DFT results

compound & symmetry & theory & electron band mass [m0] \\
\hline
Al2(CN2)3 & R-3c & DFT-r2SCAN & 1.00 \\
orthorhombic NpCoCsSe₃ & Cmcm & r²SCAN+rVV10 & 2.10 \\
monoclinic BiBaLiS₃ & P2₁/m & r²SCAN+rVV10 & 0.44 \\
LaTaO4 & P2/c & DFT-r2SCAN & 1.80 \\
orthorhombic BiBaSe₃ & P2₁2₁2₁ & r²SCAN+rVV10 & 0.65 \\
triclinic C₁₂H₂₁CuN₂Si & P1̄ & r²SCAN+rVV10 & 3.30 \\
monoclinic PuBaLiO₃ & P2₁/m & DFT-r2SCAN & 0.65 \\
monoclinic C₄H₂O₄N₂ & P2₁/c & r²SCAN+rVV10 & 2.10 \\
AgBr3 & R-3m & r²SCAN+rVV10 & 0.29 \\
Ca2ZnMoO6 & P21/c & DFT-r2SCAN & 2.90 \\
C11H14ClNOS & P21 & r²SCAN+rVV10 & 3.50 \\
monoclinic InSb₂S₄Cl & C2/m & r²SCAN+rVV10 & 0.45 \\
KBa3IrO6 & R-3c & DFT-r2SCAN & 17.00 \\
NaZn2GaO4 & I-42m & DFT-r2SCAN & 0.28 \\
hexagonal TbK₃Si₂O₇ & P6₃/mcm & DFT-r2SCAN & 0.58 \\
orthorhombic MnMg₂Se₃ & Imm2 & r²SCAN+rVV10 & 0.58 \\
FrMgI3 & P63/mmc & r²SCAN+rVV10 & 0.46 \\
trigonal Rb₃NaB₂O₆ & P3̄m1 & DFT-r2SCAN & 13.00 \\
C2H6CsF2Ga & C2/c & r²SCAN+rVV10 & 0.56 \\
triclinic C₈H₁₈Cl₄Si₂ & P1̄ & r²SCAN+rVV10 & 1.50 \\
rhombohedral MgMnC₂O₆ & R3̄ & r²SCAN+U & 1.80 \\
tetragonal Fr₂TeBr₄Cl₂ & I4/mmm & r²SCAN+rVV10 & 0.52 \\
tetragonal CrAg₃O₄Cl & P4/nmm & DFT-r2SCAN & 2.30 \\
monoclinic CsSbCl₄ & C2/m & r²SCAN+rVV10 & 1.70 \\
orthorhombic PdNa₂O₂ & Cmc2₁ & DFT-r2SCAN & 1.80 \\
CaTcO3 & Pnma & DFT-r2SCAN & 0.68 \\
trigonal Bi₄GeTe₆S & P3̄m1 & r²SCAN+rVV10 & 0.45 \\
monoclinic Na₄O₂F₅ & C2/m & DFT-r2SCAN & 7.60 \\
triclinic C₈H₁₁ClN₄S & P1̄ & r²SCAN+rVV10 & 9.60 \\
triclinic LiSiH₆I & P1 & r²SCAN+rVV10 & 0.57 \\
Mn2(AsO4)(OH) & Pnnm & r²SCAN+U & 0.46 \\
rhombohedral IrNa₂KCl₆ & R3 & r²SCAN+rVV10 & 8.10 \\